Calculated properties

When a Re-for-Si substitution in 4H-SiC (4H polytype, charge 0, spin 1/2, on the hexagonal site of Si, about Cs symmetry, nucleus: C with 3 Si at 1.88 Å and 1 Re at 2.00 Å, 2.0 Å from the atom with the most spin, mean of 3 alike) is calculated with r2SCAN on HSE06 geometries (remark: a mean over unlike nuclei or directions; in a test radical the isotropic part was over 25% off the all-electron value), the isotropic ¹³C hyperfine coupling a is -9.48 MHz and the axial ¹³C hyperfine coupling b (A∥ = a + 2b) is 1.63 MHz.
When a pair made of Si on a lattice site and a C interstitial in cubic diamond (C) (charge +1, spin 1/2, about Cs symmetry, nucleus: C with 3 C at 1.52 to 1.53 Å and 1 Si at 1.76 Å, 4.04 Å from the atom with the most spin) is calculated with DD-PBE0 on HSE06 geometries, the isotropic ¹³C hyperfine coupling a is 19.9 MHz, the axial ¹³C hyperfine coupling b (A∥ = a + 2b) is 2.99 MHz and the net spin on the atom (in its Voronoi cell) is 0.022 electrons.